Computed values

TiZr2PbBa2O9 [P3m1, no. 156] by DFT (r2SCAN) (remark: doubtful: it includes the strain energy of another functional's geometry) → energy of mixing from Pb3Zr2TiO9 and Ba3Zr2TiO9 in the P3m1 structure 5.618 meV/atom